According to PBEsol, tetragonal Mg2Au2Ag (#127) (remark: without LO-TO splitting) has a highest phonon wavenumber at q = 0 (without LO–TO splitting) of 306 1/cm.